Simulation summary

With DFT (r2SCAN), we obtain for the B(C) defect (site 1 of 4) in tetragonal ordered Hf0.875Ti0.125C (P4/mmm, tetragonal) (substituted fraction x = 1/16) a lattice constant a of 4.620 Å, a c of 9.228 Å, an average distance from the dopant site to its 6 nearest neighbors of 2.347 Å and a volume change per atom of 0.646 %.